With LDA on r²SCAN+rVV10 geometries, we obtain for an unsupported 5-cation-layer Hf₀.₅Zr₀.₅O₂ (101) slab cleaved from the tetragonal P42/nmc phase (indices based on a 3.6 × 3.6 × 5.2 Å unit cell, layered Hf/Zr ordering, 4 adsorbed H₂O per face, 45 Å² surface cell) (remark: not checked against measurements) a parent bulk phase energy with the monoclinic (P21/c) bulk set to zero of 84.7 meV per cation.
With one-shot HSE06 on r²SCAN+rVV10 orbitals and geometries, we obtain for an unsupported (110) nanosheet comprising 3 cationic layers of orthorhombic Pca21-ZrO₂ (polar axis ∥ c, adsorbate-free) (remark: not checked against measurements) a parent bulk phase energy with the monoclinic (P21/c) bulk set to zero of 62.4 meV per cation.
Calculations on a free-standing (100) film of 8 cation layers cut from tetragonal (P42/nmc) HfO2 (indexed on a 3.6 × 3.6 × 5.2 Å cell, with 1 HF taken up on each face per 37 Å² cell) with HSE06 on r²SCAN+rVV10 geometries (remark: not checked against measurements) yield a parent bulk phase energy with the monoclinic (P21/c) bulk set to zero of 154.7 meV per cation.